{"compound": "Ge5 Se4 Sn1 Te2", "space_group": "Pmm2", "method": "LDA", "remark": "doubtful: it includes the strain energy of another functional's geometry", "heat of formation [eV atom⁻¹]": 0.01}
{"compound": "Rh5Pt", "space_group": "P4/mmm", "method": "r²SCAN", "remark": "doubtful: it includes the strain energy of another functional's geometry", "heat of formation [eV atom⁻¹]": 0.00}
{"compound": "Au1 In4 La12 Ni1", "space_group": "P-62m", "method": "r²SCAN", "heat of formation [eV atom⁻¹]": -0.45}
{"compound": "NaBaAgHfS4", "space_group": "P-42c", "method": "r²SCAN", "heat of formation [eV atom⁻¹]": -1.57}
{"compound": "S2 Se2 Sn1 V1", "space_group": "P-3m1", "method": "rVV10", "heat of formation [eV atom⁻¹]": -0.53}
{"compound": "Al2 C2 Cr3 Zr1", "space_group": "P3m1", "method": "HSE", "heat of formation [eV atom⁻¹]": 0.15}
{"compound": "Ac1 Bi2 Hg1 Li2", "space_group": "P-3m1", "method": "SevenNet-0 (machine-learned potential)", "heat of formation [eV atom⁻¹]": -0.58}
{"compound": "Ni3Pt5Si4", "space_group": "I-42m", "system": "I-42m order with 75% unlike pairs", "method": "GGA-PBEsol", "heat of formation [eV atom⁻¹]": -0.65}
{"compound": "Pt1 Ru1 W2", "space_group": "Pmmm", "method": "r²SCAN-L", "heat of formation [eV atom⁻¹]": -0.08}
{"compound": "As3 Ga1 In5 Sb3", "space_group": "P3m1", "method": "MACE-MPA-0 (machine-learned potential)", "heat of formation [eV atom⁻¹]": -0.15}
{"compound": "ordered Cd0.5Zn0.5S0.25Se0.75", "space_group": "P3m1", "method": "GGA-PBEsol", "heat of formation [eV atom⁻¹]": -0.61}
{"compound": "carbon dioxide phase III", "method": "r²SCAN+D3(BJ)-ATM", "heat of formation [eV atom⁻¹]": -1.40}
{"compound": "Cs2ZrClBr5", "space_group": "I4mm", "method": "PET-OMat-S (machine-learned potential)", "heat of formation [eV atom⁻¹]": -1.90}
{"compound": "Ti3SiO", "space_group": "Pm-3m", "method": "RPA@PBEsol", "remark": "doubtful: it includes the strain energy of another functional's geometry", "heat of formation [eV atom⁻¹]": -1.23}
{"compound": "Ca3 N1 Sb2 Sc1", "space_group": "Immm", "method": "r²SCAN", "heat of formation [eV atom⁻¹]": -1.38}
{"compound": "ordered Hf0.5Ti1.5Si", "space_group": "Fmm2", "method": "GGA-PBEsol", "heat of formation [eV atom⁻¹]": -0.72}
{"compound": "Co2 Pd1 Sn2", "space_group": "Pmma", "method": "MACE-MPA-0 (machine-learned potential)", "heat of formation [eV atom⁻¹]": -0.19}
{"compound": "Ni3Ga", "space_group": "I4/mmm", "method": "r²SCAN", "heat of formation [eV atom⁻¹]": -0.24}
{"compound": "yttrium sesquiselenide (Y2Se3)", "space_group": "R-3", "method": "WC", "remark": "doubtful: it includes the strain energy of another functional's geometry", "heat of formation [eV atom⁻¹]": -1.88}
{"compound": "Bi1 P1 Se5 Sn2", "space_group": "Cmc21", "method": "PET-OMAD-S (machine-learned potential)", "heat of formation [eV atom⁻¹]": -0.19}
{"compound": "Ag1 Co3 Rh1", "space_group": "R3m", "method": "r²SCAN", "heat of formation [eV atom⁻¹]": 0.20}
{"compound": "Al2 Hf2 Ir2 Mn1 Ni1", "space_group": "P-4m2", "method": "LDA", "remark": "doubtful: it includes the strain energy of another functional's geometry", "heat of formation [eV atom⁻¹]": -0.78}
{"compound": "Pd5 Zn1", "space_group": "C2/m", "method": "HSE", "heat of formation [eV atom⁻¹]": -0.32}
{"compound": "C1 Cr2 In2", "space_group": "P63/mmc", "method": "PET-OMat-S (machine-learned potential)", "heat of formation [eV atom⁻¹]": 0.03}
{"compound": "LiHfPd2", "space_group": "Fm-3m", "method": "SCAN", "heat of formation [eV atom⁻¹]": -0.69}
{"compound": "SnAg3Au3In5", "space_group": "P3m1", "method": "PET-OMat-S (machine-learned potential)", "heat of formation [eV atom⁻¹]": -0.08}
{"compound": "Y2MnCuSi4", "space_group": "Amm2", "method": "r²SCAN", "remark": "doubtful: it includes the strain energy of another functional's geometry", "heat of formation [eV atom⁻¹]": -0.56}
{"compound": "Ca6 O1 Sc2", "space_group": "Fm-3m", "method": "r²SCAN+D3(BJ)-ATM", "heat of formation [eV atom⁻¹]": -0.45}
{"compound": "H4 Mg2 Pd1", "space_group": "I4/mmm", "method": "GGA-PBEsol", "heat of formation [eV atom⁻¹]": -0.26}
{"compound": "Co6 Fe1 Ni1", "space_group": "Cmmm", "method": "PET-OMat-S (machine-learned potential)", "heat of formation [eV atom⁻¹]": 0.01}
{"compound": "CuZnAlSe3", "space_group": "Cm", "method": "MACE-MPA-0 (machine-learned potential)", "heat of formation [eV atom⁻¹]": -0.62}
{"compound": "Hf1 In1 Sc2", "space_group": "P4/mmm", "method": "LAK", "heat of formation [eV atom⁻¹]": -0.23}